compound, space group, case, functional, density of states N(E) averaged over approximately EF ± 0.2 eV [states/eV per atom], mean Fermi speed [10⁵ m/s], energy difference ΔE with respect to the unstrained lattice [meV atom⁻¹], mean in-plane normal stress in the tension-positive convention [GPa]
fluorite-type PtSn2, Fm-3m, "+1.5% biaxial strain in the (111) plane, other dimensions held", DFT-r2SCAN, 0.329, 9.265, 6.944, 3.240